[DFT-LDA] (100) ZrGa3 surface (space group I4/mmm), film thickness 3.9 Å: work function = 3.89 eV